DFT results

According to HSE06, an O vacancy near the interface of orthorhombic Hf0.5Zr0.5O2(100) on amorphous SiO2 (5.0 Å into the amorphous SiO2 from interface 1, total charge 0, reaction: Si-Si + H2O → Si-OH + H-Si) (remark: one path at one site in one model; may include a change elsewhere in the stack; the products have a lower arrangement; not checked against measurements) has a reverse barrier of 2.41 eV.